At the DFT-PBEsol level, TaTiN (P3̄m1, #164) shows a resistivity at 300 K of 24.7 μΩ cm. At the DFT-r2SCAN level, SrZn₃Ag₂ (P6/mmm, #191) (keeping the SrAu₃Ag₂ lattice) shows a resistivity at 300 K of 19.4 μΩ cm. At the DFT-r2SCAN level, TiPtCu4 (F-43m) shows a resistivity at 300 K of 24.2 μΩ cm. At the DFT-r2SCAN level, Ti₂IrCu₅ (C222, #21) shows a resistivity at 300 K of 34.0 μΩ cm. According to DFT-PBEsol, La₂Pt₃Si (Pmm2, #25) has a resistivity at 300 K of 55.9 μΩ cm. According to DFT-PBEsol, Ru₃Rh₂Al₅ (P2/m, #10) (keeping the Ru₃Ni₂Al₅ lattice) has a resistivity at 300 K of 9.2 μΩ cm. According to DFT-PBEsol, Y2NO (R-3m) has a resistivity at 300 K of 12.7 μΩ cm. According to DFT-r2SCAN, SrCuZnGa (R3m, #160) has a resistivity at 300 K of 27.9 μΩ cm. At the DFT-PBEsol level, Pt₂CuAl₄ (P4/mmm, #123) shows a resistivity at 300 K of 9.3 μΩ cm. At the DFT-r2SCAN level, RhZnSn (F4̄3m, #216) (keeping the AgZnSn lattice) shows a resistivity at 300 K of 16.6 μΩ cm. According to DFT-r2SCAN, Y₂Rh₂In (Immm, #71) has a resistivity at 300 K of 36.4 μΩ cm. According to DFT-PBEsol, RuIrCuAl₃ (P2/m, #10) has a resistivity at 300 K of 10.0 μΩ cm. According to DFT-r2SCAN, LaRhSn₃ (I4mm, #107) has a resistivity at 300 K of 29.4 μΩ cm. At the DFT-PBEsol level, La₂PTe (P4/mmm, #123) shows a resistivity at 300 K of 21.5 μΩ cm. At the DFT-PBEsol level, CaMg6La (P-6m2) shows a resistivity at 300 K of 84.7 μΩ cm. At the DFT-PBEsol level, Ni₂InSn (P6₃/mmc, #194) shows a resistivity at 300 K of 7.8 μΩ cm. According to DFT-r2SCAN, NbMo₃ (P4₂/mmc, #131) has a resistivity at 300 K of 34.9 μΩ cm. According to DFT-PBEsol, Ag₂Cu₃ (C2/m, #12) (keeping the Pd₂Cu₃ lattice) has a resistivity at 300 K of 1.7 μΩ cm. According to DFT-r2SCAN, CaNi2As2 (P-3m1) has a resistivity at 300 K of 18.0 μΩ cm. According to DFT-PBEsol, MoPtNi2 (I-4m2) has a resistivity at 300 K of 23.7 μΩ cm. According to DFT-PBEsol, MgHfRuCu (F-43m) has a resistivity at 300 K of 17.3 μΩ cm. According to DFT-PBEsol, Zr₆C₅ (C2/m, #12) (keeping the Ti₆C₅ lattice) has a resistivity at 300 K of 11.9 μΩ cm. At the DFT-PBEsol level, LaRhGa (Amm2, #38) shows a resistivity at 300 K of 49.4 μΩ cm. According to DFT-PBEsol, HfV₃N₄ (Pmm2, #25) has a resistivity at 300 K of 57.0 μΩ cm.